DFT results

crystal & symmetry & system & theory & remark & result \\
\hline
LaY$_{7}$O$_{12}$ (lanthanum yttrium oxide) & #15 & $\mathrm{Ni_{Y}}$, 8f position, fractional coordinates 0.22, 0.25, 0.72, synthesis conditions most favouring the defect & r2SCAN with HSE06 band edges & further charges may be stable & formation energy with Fermi level at valence band top (charge +3) -0.10 eV; formation energy with Fermi level at valence band top (charge +2) 0.42 eV; formation energy with Fermi level at valence band top (charge +1) 1.39 eV \\
RhSnS (rhodium tin sulfide) & #14 & $\mathrm{Vac_{S}}$ & DD-RSH-CAM & - & transition level above valence band (0/-2) 0.18 eV; transition level below conduction band (0/-2) 0.13 eV \\
V-Cr-Fe compound V$_{4}$Cr$_{3}$Fe & #123 & - & r2SCAN with spin–orbit coupling & - & orbital moments (spins along c, Fe) 0.039 μB; orbital moments (spins along a, Fe) 0.038 μB \\
Fe-Pd-In compound FePd$_{9}$In$_{2}$ & #123 & - & r2SCAN with spin–orbit coupling & - & magnetic anisotropy constant 0.015 MJ/m³; magnetic anisotropy energy 0.018 meV per magnetic atom \\
Hf2FeCo2IrAl2 & P-4m2 & - & DFT-r2SCAN & - & field gradient Vzz (Ir) 4.66 ×10²¹ V/m²; field gradient's asymmetry (Ir) 0.64; quadrupole coupling size (Ir) 91.9 MHz; highest NQR line (Ir) 49.0 MHz \\
Hf-Ir-Cu compound HfIrCu & #63 & iridium-193 Mössbauer spectra & DFT-r2SCAN & - & quadrupole splitting (Ir) -1.44 mm/s; field gradient Vzz (Ir) -9.33 ×10²¹ V/m²; field gradient's asymmetry (Ir) 0.00 \\
MgZn$_{4}$Te$_{5}$ (magnesium zinc telluride) & #156 & - & HSE06 with spin–orbit coupling & - & undoped carriers of each sign (900 K) 6.9e+13 per cm³ \\
WMoSe4 & P-3m1 & - & HSE06 with spin–orbit coupling & - & undoped conductivity over relaxation time (600 K) 3.5e-05 ×10¹⁸ per Ω m s \\
RbYO$_{2}$ (rubidium yttrium oxide) & #166 & $\mathrm{Rb_{i}}$, at the chemical potential limit most favorable to the defect & r2SCAN with HSE06 band edges & further charges may be stable & formation energy with Fermi level at valence band top (charge +1) 0.92 eV \\
Rb$_{4}$CmF$_{10}$ & #2 & - & r2SCAN shifted to the HSE06 gap & - & calculated onset above band gap 0.02 eV; onset of direct absorption at 10 per μm 1.80 eV; direct absorption at 589 nm 5.1 per μm; efficiency of an ideal solar cell 0.5 μm thick by direct absorption 24.9 % \\
gamma-In2Se3 & P61 & - & HSE06 with spin–orbit coupling & - & undoped Seebeck coefficient (900 K) -947 μV/K \\
AgP2O6 & Cmcm & at 600 K & DFT-r2SCAN & - & median speed (heat carriers along the worst direction) 2.1 km/s; median lifetime (heat carriers along the worst direction) 1.3 ps \\
O$_{66.67}$Ti$_{33.33}$ glass & - & $\mathrm{Pt_{i}}$, mean across sites & DFT-r2SCAN & the same calculation in HSE06 failed its lab check; a learned potential made the glass & transition level above valence band (+2/0) 2.19 eV \\
MnRh & Pm-3m & - & r2SCAN with spin–orbit coupling & - & magnetic anisotropy constant 0.60 MJ/m³; magnetic anisotropy energy 0.11 meV per magnetic atom \\
SnCdSbAs & #9 & - & r2SCAN+rVV10 & - & rms displacement at 298 K (Sb, a) 0.116 Å; rms displacement at 298 K (Sb, b) 0.116 Å; rms displacement at 298 K (Sb, c) 0.126 Å; rms displacement at 298 K (As, a) 0.116 Å; rms displacement at 298 K (As, b) 0.116 Å; rms displacement at 298 K (As, c) 0.111 Å \\
TiPtSi (titanium platinum silicide) & #216 & - & HSE06 with spin–orbit coupling & - & undoped conductivity over relaxation time (900 K) 0.00096 ×10¹⁸ per Ω m s \\
rhombohedral LaAlO3 & R-3c & Sr on La's site next to a vacancy of O & DFT-r2SCAN & a level of Sr_La–v_O may be missing & binding energy (positive if they attract) (Sr_La(-1) + v_O(+2) → Sr_La–v_O(+1)) 0.36 eV; binding energy (positive if they attract) (Sr_La(-1) + v_O(+1) → Sr_La–v_O(0)) 0.15 eV; binding energy (positive if they attract) (Sr_La(-1) + v_O(0) → Sr_La–v_O(-1)) -0.10 eV \\
BaRh$_{2}$Si$_{9}$ (barium rhodium silicide) & #15 & - & HSE06 with spin–orbit coupling & - & undoped Seebeck coefficient with scattering by density of states (600 K) 9 μV/K \\
ZrFe$_{3}$Ge$_{2}$ (zirconium iron germanide) & #194 & - & r2SCAN with spin–orbit coupling & - & magnetic anisotropy constant 0.12 MJ/m³; magnetic anisotropy energy 0.022 meV per magnetic atom \\
Ruddlesden-Popper Ti$_{3}$Ca$_{4}$O$_{10}$ & - & electrons as charge carriers & DFT-HSE06 & - & Seebeck coefficient at 300 K (doping 1e+18 per cm³) -555 μV/K; Seebeck coefficient at 300 K (doping 1e+19 per cm³) -358 μV/K; Seebeck coefficient at 300 K (doping 1e+20 per cm³) -175 μV/K; Seebeck coefficient at 300 K (doping 1e+21 per cm³) -38 μV/K \\
Sr$_{3}$Fe$_{2}$O$_{7}$ (strontium iron oxide) & #139 & - & DFT-r2SCAN & - & Curie temperature 104 K; mean field temperature 775 K; Curie Weiss temperature 775 K; magnon bandwidth 234 meV \\
La$_{6}$WO$_{12}$ (lanthanum tungsten oxide) & #148 & $\mathrm{Co_{W}}$ & r2SCAN with HSE06 band edges & - & unpaired electrons (charge 0) 3 \\
Zr-Pt compound Zr$_{5}$Pt$_{3}$ & #193 & - & DFT-r2SCAN & - & field gradient Vzz (Pt) 10.8 ×10²¹ V/m²; field gradient's asymmetry (Pt) 0.45 \\
tetragonal scheelite bismuth orthovanadate & #88 & $\mathrm{Mo_{V}}$, at the chemical potential limit most favorable to the defect & r2SCAN with HSE06 band edges & further charges may be stable & formation energy with Fermi level in mid gap -0.75 eV \\